First-principles data

Formula & Symmetry & Method & Remark & Energy of mixing from CaPdP and SrPdP in the Pmc21 structure [meV/atom] \\
\hline
ordered Sr$_{0.75}$Ca$_{0.25}$PdP & Pmm2, #25 & MACE-MPA-0 (machine-learned potential) & doubtful: the cell and its end members may not have kept one structure & 1.740 \\